orthorhombic ScIn2N3 (Imm2) by PBEsol (remark: doubtful) -> static k value 13
rhombohedral Pb3SiO6 (R-3) by r²SCAN -> static k value 69
KClF2 (C2/m) by r²SCAN -> static k value 6
tetragonal Cs2ZnGeTe4 (I-42m) by PBEsol (remark: doubtful) -> static k value 11
two-layer pseudowollastonite (CaSiO3) (C2/c), +1% biaxial strain in the (001) plane by PBEsol -> static k value 11; vs experimental value: unstrained CaSiO3 (α, C2/c): static permittivity 6.82 (ceramic, microwave frequency)
monoclinic Cd2Zn4S2TeSe3 (C2) by PBEsol (remark: doubtful) -> static k value 11
cubic BZO (Pm-3m) by r²SCAN (remark: doubtful: two programs disagree under PBEsol) -> static k value 54; vs experimental value: static permittivity 43 (ceramic, at 1 MHz)
CaMg5P4 (P-3m1) by r²SCAN -> static k value 17